Simulation summary

WSi2 (tungsten disilicide) [I4/mmm], freestanding 1.14 nm (110) film, 5 atomic planes, ordered array of 5.6 Cl adatoms per nm² on the upper surface, at 300 K, current flow in the [1-1-1] direction; RPBE on rescaled r2SCAN geometries (remark: not checked against measurements); ballistic conductance per width (Fermi level shifted by -0.2 eV) 6.08 G₀/nm; ballistic conductance per width (Fermi level shifted by -0.1 eV) 6.81 G₀/nm; ballistic conductance per width (Fermi level shifted by +0.1 eV) 6.40 G₀/nm; ballistic conductance per width (Fermi level shifted by +0.2 eV) 5.52 G₀/nm
monoclinic HfO2 [P21/c], Al on Hf's site next to W on Hf's site, charge -2, spin 3/2, about C1 symmetry, nucleus: Al with 6 O at 1.86 to 2.18 Å, part of the defect, 3.79 Å from the atom with the most spin; r2SCAN on HSE06 geometries (remark: the isotropic part lacks core polarization); isotropic ²⁷Al hyperfine coupling a 6.54 MHz; axial ²⁷Al hyperfine coupling b (A∥ = a + 2b) 0.49 MHz
bare Mo(110), C atom (bonded to 3 H and N; one of 4 alike) of intact adsorbed Hf(NEtMe)4, coverage 0.65 per nm²; r2SCAN on r2SCAN+rVV10 geometries; Bader charge of C (ground state) 0.30 e; Bader charge of C (with the core hole, counting its charge) -0.80 e; adsorbate's gain of Bader electrons with the core hole (which overstates the charge transfer) 0.55; range of the initial-state C 1s shifts over the like atoms (highest less lowest) 0.39 eV
α-cristobalite SiO2(101) slab with single (Q3) silanols at a coverage of 4.9 nm⁻², Zr atom (in Cl2Zr; bonded to 2 Cl, and to 2 O of the surface) of the adsorbed product of the step O-H* + O-ZrCl3* → (O)2ZrCl2* + HCl (earlier: ZrCl4 binds at O-H and loses Cl as HCl), at a coverage of 0.61/nm²; HSE06 ΔSCF on r2SCAN+rVV10 geometries (remark: not checked against measurements; the product may have lower forms; less sure for a transition metal in a compound); core-level Zr 3d5/2 binding-energy shift (relative to Zr bonded to 4 Cl in gaseous ZrCl4) -0.79 eV
reaction Rh(EtCp)(CO)2* + O* → Rh(CO)2* + cyclo[C(CH2CH3)(O)CHCHCHCH]* on Rh(111); harmonic transition-state theory on RPBE//rev-vdW-DF2 (remark: a ligand is bound by another atom than usual; the saddle is only one stage's, and another may be higher; DFT didn't follow the whole path); log10 of the backward rate constant in s⁻¹ (300 °C, per site at unit coverages) -2.1
gas-phase silylation reaction SiH2I2 + Si2Cl6 → SiH2ISiCl3 + SiCl3I; PBE0-D3(BJ)//ωB97X-D3(BJ) (remark: not checked against measurements); reaction enthalpy at 298 K 3.2 kJ/mol
bare, unpassivated NiSi(010) (space group No. 62, Pnma setting, b shortest), Ru atom (bonded to H and 6 C, and to 2 Si and Ni of the surface) of intact adsorbed Ru(EtCp)2, at a coverage of 0.44/nm²; PBEsol ΔSCF on r2SCAN+rVV10 geometries (remark: not checked against measurements; the thin slab distorts; the surface is metastable, as it has a lower form; partly dissociated, with a bond stretched by over 18%; less sure for a transition metal in a compound); core-level Ru 3d5/2 binding-energy shift (relative to Ru bonded to 10 C in gaseous Ru(EtCp)2, after adding the adsorbate-free surface's work function) -0.73 eV
a-GaZnO (Ga:Zn = 2:1), O atom (bonded to 2 Ga and 2 Zn; 2.77 Å from the defect) at interstitial H (charge +1; as a hydroxyl; nearest metals Zn at 2.3 Å, Ga at 2.4 Å, Ga at 2.9 Å, Zn at 3.0 Å and Ga at 3.1 Å); r2SCAN (remark: not checked against measurements; a learned potential made the glass; includes a lasting rearrangement of the glass; without the cell's charged background, about 0.2 eV higher per unit of positive charge; with the core hole its sign may differ); initial-state O 1s binding-energy shift (relative to its element's mean in the defect-free film) 0.43 eV; initial-state O 1s binding-energy shift (relative to the same atom without the defect) -0.01 eV
Ge(001)-(2×1) with all other surface sites capped by H, reaction SnCl3* + H* → SnCl2* + HCl(g) (elimination from an adsorbed fragment; the group's Cl leaves with the other site's H) at the two atoms of one dimer (Ge-SnCl3 and Ge-H), cell cross-section 2.56 nm² parallel to the surface; r2SCAN+rVV10 (remark: not checked against measurements; the surface rearranged as it relaxed); reaction energy (to the separated products, at the best site found) 1.25 eV
β-Si3N4(0001) termination carrying 6.0 NH2 + 6.0 NH per nm², N atom (in C4H13N2Si; bonded to 2 H and Si) of the adsorbed product of the step N-SiH2(NEt2)* + NH2 → N-SiH(NH2)(NEt2)* + H (earlier: SiH2(NEt2)2 binds at N-H and loses NEt2 as HNEt2), at a coverage of 0.67/nm²; HSE06 ΔSCF on r2SCAN+rVV10 geometries (remark: its lab check passed, but had no case like this; the product may have lower forms); core-level N 1s binding energy (from the vacuum level of the adsorbate-free surface, calibrated to one measured line) 402.72 eV; core-level N 1s binding-energy shift (relative to the substrate's own line) 2.28 eV
otherwise H-covered Si(110), band of the Si-H stretch of SiH bonded to three Si (4 modes per cell) beside the reacting site before the step BCl3(g) → BCl2* + Cl* (at two bonded surface atoms (bare Si and bare Si)), 1.3 nm² cell; r2SCAN+rVV10; harmonic wavenumber of the band's lowest mode 2138 cm-1; harmonic wavenumber of the band's highest mode 2157 cm-1
F-43m phase of AlAs with C-for-As substitution at 6.25% of the As positions (doping level 1.4×10²¹ cm⁻³), periodically repeated neutral dopants, lattice constants fixed at the undoped r2SCAN values, no SOC; r2SCAN (remark: not checked against measurements); number of free holes per dopant 1